DFT results

crystal; system; method; remark; result
amorphous multicomponent oxide with In, Ga and Zn cations in a mole ratio of 2:1:2; "O atom (neighbours Zn at 1.97 Å (which has 4 O), In at 2.05 Å (4 O), In at 2.17 Å (6 O), Zn at 2.44 Å (5 O); 2.22 Å from the defect) at an O vacancy (charge +2; the missing O was bonded to 2 In, 1 Ga and 1 Zn; nearest metals Zn at 2.0 Å, Ga at 2.5 Å, In at 2.6 Å, In at 2.7 Å and Ga at 2.8 Å)"; r²SCAN; "not checked against measurements; a learned potential made the glass; without the cell's charged background, about 0.2 eV higher per unit of positive charge; with the core hole its sign may differ"; "O 1s binding energy shift in the initial-state approximation, relative to the O mean in the pristine film 0.08 eV; initial-state ΔBE(O 1s) vs. the same atom without the defect 0.71 eV"
a single Re adatom on α-cristobalite SiO2(101) with 4.9 single silanols per nm²; unreacted with the surface; PBEsol; "the same calculation in r2SCAN+rVV10 missed its lab check; rests on an intact structure that is metastable against reacting with the surface"; −E_ads, relative to the free atom (positive for stable adsorption) 0.35 eV